Simulation summary

cubic diamond (carbon), S on a lattice site (SC), charge +1, spin 1/2, about C3v symmetry, nucleus: C with 4 C at 1.53 to 1.56 Å, 2.45 Å from the atom with the most spin, mean of 3 alike by HSE06 -> smallest-magnitude principal component of the carbon-13 HFC tensor 38.0 MHz, A(¹³C) principal value (second largest in magnitude) 38.3 MHz, ¹³C hyperfine principal value A$_{zz}$ (largest in magnitude) 41.6 MHz, part of the ¹³C hyperfine constant a$_{iso}$ due to core-electron spin polarization 0.77 MHz
3C-silicon carbide (F$\bar{4}$3m, cubic), Si vacancy next to C on the Si site (VSi–CSi), 3C polytype, charge -1, spin 3/2, about Cs symmetry, nucleus: C with 4 C at 1.57 to 1.67 Å, part of the defect, 1.57 Å from the atom with the most spin by HSE06 -> smallest-magnitude principal component of the carbon-13 HFC tensor -7.88 MHz, A(¹³C) principal value (second largest in magnitude) -8.91 MHz, ¹³C hyperfine principal value A$_{zz}$ (largest in magnitude) -9.04 MHz, part of the ¹³C hyperfine constant a$_{iso}$ due to core-electron spin polarization 1.04 MHz